Calculated properties

* θ-Al2O3 (C2/m), Hf_Al–Hf_Al complex, lowest formation energy configuration for each q: HSE06 hybrid DFT (remark: the supercell may bias an open shell's anisotropy; not checked against measurements) thermodynamic transition level ε(+1/0) relative to the valence band maximum at a hydrostatic volumetric strain of -1.5% 5.196 eV, thermodynamic transition level ε(+1/0) relative to the valence band maximum at a hydrostatic volumetric strain of +1.5% 5.243 eV, (+1/0) charge transition level above the VBM at -2% biaxial strain in the (001) plane 5.356 eV, (+1/0) charge transition level above the VBM at +2% biaxial strain in the (001) plane 5.097 eV, CTL (+1/0) referenced to the valence band edge at -1% strain, uniaxial loading along [100] 5.176 eV, CTL (+1/0) referenced to the valence band edge at +1% strain, uniaxial loading along [100] 5.269 eV
* α-quartz SiO2, Cu_i–Hf_Si complex, lowest formation energy configuration for each q: HSE06 hybrid DFT (remark: the supercell may bias an open shell's anisotropy; not checked against measurements) thermodynamic transition level ε(+2/+1) relative to the valence band maximum at a hydrostatic volumetric strain of -1.5% 1.448 eV, thermodynamic transition level ε(+2/+1) relative to the valence band maximum at a hydrostatic volumetric strain of +1.5% 1.359 eV, (+2/+1) charge transition level above the VBM at -2% biaxial strain in the (001) plane 1.469 eV, (+2/+1) charge transition level above the VBM at +2% biaxial strain in the (001) plane 1.320 eV, Fermi level above E_V at which the stable charge state changes between +2 and +1, for the lowest-energy defect orientation at -1% strain under uniaxial stress along [100] 1.428 eV, Fermi level above E_V at which the stable charge state changes between +2 and +1, for the lowest-energy defect orientation at +1% strain under uniaxial stress along [100] 1.418 eV
* monoclinic ZrO2 (P2_1/c), O_i–Nb_Zr complex, lowest formation energy configuration for each q: HSE06 hybrid DFT (remark: the supercell may bias an open shell's anisotropy; not checked against measurements) thermodynamic transition level ε(-1/-2) relative to the valence band maximum at a hydrostatic volumetric strain of -1.5% 4.311 eV, thermodynamic transition level ε(-1/-2) relative to the valence band maximum at a hydrostatic volumetric strain of +1.5% 4.216 eV, (-1/-2) charge transition level above the VBM at -2% biaxial strain in the (001) plane 4.425 eV, (-1/-2) charge transition level above the VBM at +2% biaxial strain in the (001) plane 4.156 eV, CTL (-1/-2) referenced to the valence band edge at -1% strain, uniaxial loading along [100] 4.297 eV, CTL (-1/-2) referenced to the valence band edge at +1% strain, uniaxial loading along [100] 4.212 eV
* zinc-blende InP (F-43m), P on In's site next to Sn on In's site, in its lowest form at each charge: HSE06 hybrid DFT (remark: the pair may not be bound) thermodynamic transition level ε(+3/+2) relative to the valence band maximum at a hydrostatic volumetric strain of -1.5% 0.536 eV, thermodynamic transition level ε(+3/+2) relative to the valence band maximum at a hydrostatic volumetric strain of +1.5% 0.523 eV, ε(+3/+2) − E_VBM at -2% (001) biaxial strain, lowest-energy orientation 0.453 eV, ε(+3/+2) − E_VBM at +2% (001) biaxial strain, lowest-energy orientation 0.368 eV, Fermi level above E_V at which the stable charge state changes between +3 and +2, for the lowest-energy defect orientation at -1% strain under uniaxial stress along [110] 0.454 eV, Fermi level above E_V at which the stable charge state changes between +3 and +2, for the lowest-energy defect orientation at +1% strain under uniaxial stress along [110] 0.450 eV
* wurtzite ZnO, Pb_Zn defect, lowest formation energy configuration for each q: HSE06 hybrid DFT (remark: not checked against measurements) thermodynamic transition level ε(+1/0) relative to the valence band maximum at a hydrostatic volumetric strain of -1.5% 1.464 eV, thermodynamic transition level ε(+1/0) relative to the valence band maximum at a hydrostatic volumetric strain of +1.5% 1.462 eV, (+1/0) charge transition level above the VBM at -2% biaxial strain in the (001) plane 1.403 eV, (+1/0) charge transition level above the VBM at +2% biaxial strain in the (001) plane 1.510 eV, CTL (+1/0) referenced to the valence band edge at -1% strain, uniaxial loading along [100] 1.439 eV, CTL (+1/0) referenced to the valence band edge at +1% strain, uniaxial loading along [100] 1.455 eV
* HfZrO4 (Pc), Ti_Hf–F_O complex, ordered phase of the alloy, minimum-energy defect configuration at each q: HSE06 hybrid DFT (remark: the supercell may bias an open shell's anisotropy; not checked against measurements) thermodynamic transition level ε(0/-1) relative to the valence band maximum at a hydrostatic volumetric strain of -1.5% 4.916 eV, thermodynamic transition level ε(0/-1) relative to the valence band maximum at a hydrostatic volumetric strain of +1.5% 4.778 eV, (0/-1) charge transition level above the VBM at -2% biaxial strain in the (001) plane 4.947 eV, (0/-1) charge transition level above the VBM at +2% biaxial strain in the (001) plane 4.797 eV, CTL (0/-1) referenced to the valence band edge at -1% strain, uniaxial loading along [100] 4.831 eV, CTL (0/-1) referenced to the valence band edge at +1% strain, uniaxial loading along [100] 4.852 eV
* rhombohedral LaAlO3 (R-3c), V_O–N_O complex, lowest formation energy configuration for each q: HSE06 hybrid DFT (remark: rough, as the host's stress is far from linear; the supercell may bias an open shell's anisotropy; its two charges lie on unlike sites or axes; not checked against measurements) thermodynamic transition level ε(+1/0) relative to the valence band maximum at a hydrostatic volumetric strain of -1.5% 3.742 eV, thermodynamic transition level ε(+1/0) relative to the valence band maximum at a hydrostatic volumetric strain of +1.5% 3.748 eV, (+1/0) charge transition level above the VBM at +2% biaxial strain in the (001) plane 3.638 eV, Fermi level above E_V at which the stable charge state changes between +1 and 0, for the lowest-energy defect orientation at -1% strain under uniaxial stress along [100] 3.656 eV, Fermi level above E_V at which the stable charge state changes between +1 and 0, for the lowest-energy defect orientation at +1% strain under uniaxial stress along [100] 3.724 eV
* monoclinic Ga2O3, V_O–S_O complex, lowest formation energy configuration for each q: HSE06 hybrid DFT (remark: the pair may not be bound; its two charges lie on unlike sites or axes; not checked against measurements) thermodynamic transition level ε(+4/+2) relative to the valence band maximum at a hydrostatic volumetric strain of -1.5% 1.117 eV, thermodynamic transition level ε(+4/+2) relative to the valence band maximum at a hydrostatic volumetric strain of +1.5% 1.133 eV, (+4/+2) charge transition level above the VBM at -2% biaxial strain in the (001) plane 1.173 eV, (+4/+2) charge transition level above the VBM at +2% biaxial strain in the (001) plane 0.951 eV, CTL (+4/+2) referenced to the valence band edge at -1% strain, uniaxial loading along [100] 1.144 eV, CTL (+4/+2) referenced to the valence band edge at +1% strain, uniaxial loading along [100] 1.100 eV
* HfSiO4 (I4_1/amd), Si_Hf–B_Si complex, lowest formation energy configuration for each q: HSE06 hybrid DFT (remark: the pair may not be bound; the supercell may bias an open shell's anisotropy; its two charges lie on unlike sites or axes; not checked against measurements) thermodynamic transition level ε(-2/-3) relative to the valence band maximum at a hydrostatic volumetric strain of -1.5% 6.361 eV, thermodynamic transition level ε(-2/-3) relative to the valence band maximum at a hydrostatic volumetric strain of +1.5% 5.993 eV, (-2/-3) charge transition level above the VBM at -2% biaxial strain in the (001) plane 6.596 eV, (-2/-3) charge transition level above the VBM at +2% biaxial strain in the (001) plane 5.844 eV, Fermi level above E_V at which the stable charge state changes between -2 and -3, for the lowest-energy defect orientation at -1% strain under uniaxial stress along [100] 6.306 eV, Fermi level above E_V at which the stable charge state changes between -2 and -3, for the lowest-energy defect orientation at +1% strain under uniaxial stress along [100] 6.122 eV
* wurtzite GaN (P6_3mc), V_Ga–Sn_Ga complex, lowest formation energy configuration for each q: HSE06 hybrid DFT (remark: not checked against measurements) thermodynamic transition level ε(-1/-2) relative to the valence band maximum at a hydrostatic volumetric strain of -1.5% 1.983 eV, thermodynamic transition level ε(-1/-2) relative to the valence band maximum at a hydrostatic volumetric strain of +1.5% 1.957 eV, (-1/-2) charge transition level above the VBM at -2% biaxial strain in the (001) plane 1.991 eV, (-1/-2) charge transition level above the VBM at +2% biaxial strain in the (001) plane 1.812 eV, Fermi level above E_V at which the stable charge state changes between -1 and -2, for the lowest-energy defect orientation at -1% strain under uniaxial stress along [100] 1.948 eV, Fermi level above E_V at which the stable charge state changes between -1 and -2, for the lowest-energy defect orientation at +1% strain under uniaxial stress along [100] 1.946 eV
* diamond-cubic Ge, V_Ge–Bi_Ge complex, lowest formation energy configuration for each q: HSE06 hybrid DFT (remark: the spin is unsure) thermodynamic transition level ε(0/-1) relative to the valence band maximum at a hydrostatic volumetric strain of -1.5% 0.164 eV, thermodynamic transition level ε(0/-1) relative to the valence band maximum at a hydrostatic volumetric strain of +1.5% 0.178 eV, ε(0/-1) − E_VBM at -2% (001) biaxial strain, lowest-energy orientation 0.212 eV, ε(0/-1) − E_VBM at +2% (001) biaxial strain, lowest-energy orientation 0.049 eV, Fermi level above E_V at which the stable charge state changes between 0 and -1, for the lowest-energy defect orientation at +1% strain under uniaxial stress along [110] 0.138 eV
* c-Si, Au_Si–Al_Si complex, lowest formation energy configuration for each q: HSE06 hybrid DFT (remark: the spin is unsure) thermodynamic transition level ε(+1/0) relative to the valence band maximum at a hydrostatic volumetric strain of -1.5% 0.163 eV, thermodynamic transition level ε(+1/0) relative to the valence band maximum at a hydrostatic volumetric strain of +1.5% 0.162 eV, ε(+1/0) − E_VBM at -2% (001) biaxial strain, lowest-energy orientation 0.155 eV, ε(+1/0) − E_VBM at +2% (001) biaxial strain, lowest-energy orientation 0.053 eV, Fermi level above E_V at which the stable charge state changes between +1 and 0, for the lowest-energy defect orientation at -1% strain under uniaxial stress along [110] 0.089 eV, Fermi level above E_V at which the stable charge state changes between +1 and 0, for the lowest-energy defect orientation at +1% strain under uniaxial stress along [110] 0.159 eV